Crystal & Space group & Method & Result \\
\hline
Ba3Ag4Sn8 & C2/m & r2SCAN meta-GGA & average Bader charge of Ba 1.29 e; average Bader charge of Ag -0.43 e; average Bader charge of Sn -0.27 e \\
La2Ni2Cu & P4/mbm & r2SCAN meta-GGA & average Bader charge of La 1.24 e; average Bader charge of Ni -0.89 e; average Bader charge of Cu -0.69 e \\
Li2HPO4 (dilithium hydrogen phosphate) & Pmn21 & r2SCAN meta-GGA & average Bader charge of Li 0.90 e; average Bader charge of H 0.64 e; average Bader charge of P 3.85 e; average Bader charge of O -1.58 e \\
Ti2Se3 & R-3c & r2SCAN meta-GGA & average Bader charge of Ti 1.59 e; average Bader charge of Se -1.06 e \\
MnCrVSe4 & Cm & r2SCAN meta-GGA & average Bader charge of Mn 1.18 e; average Bader charge of Cr 1.22 e; average Bader charge of V 1.34 e; average Bader charge of Se -0.94 e \\
Ac2Ni2Se & R-3m & r2SCAN+rVV10 & average Bader charge of Ac 1.64 e; average Bader charge of Ni -0.92 e; average Bader charge of Se -1.44 e \\
CaMg9Ni3 & C2/m & r2SCAN meta-GGA & average Bader charge of Ca 1.30 e; average Bader charge of Mg 1.14 e; average Bader charge of Ni -3.86 e \\
TlIrF6 & R-3 & r2SCAN meta-GGA & average Bader charge of Tl 0.97 e; average Bader charge of Ir 2.50 e; average Bader charge of F -0.58 e \\
SrInSnBi & Pmmm & r2SCAN+rVV10 & average Bader charge of Sr 1.30 e; average Bader charge of In -0.15 e; average Bader charge of Sn -0.44 e; average Bader charge of Bi -0.71 e \\
Cs3Y2BiSe6 & C2/m & r2SCAN+rVV10 & average Bader charge of Cs 0.77 e; average Bader charge of Y 1.98 e; average Bader charge of Bi 1.20 e; average Bader charge of Se -1.25 e \\
SrPt2Si2 & P4/nmm & r2SCAN meta-GGA & average Bader charge of Sr 1.40 e; average Bader charge of Pt -1.48 e; average Bader charge of Si 0.78 e \\
Tl3Cd2PaSe6 & C2/m & r2SCAN+rVV10 & average Bader charge of Tl 0.55 e; average Bader charge of Cd 0.89 e; average Bader charge of Pa 2.17 e; average Bader charge of Se -0.94 e \\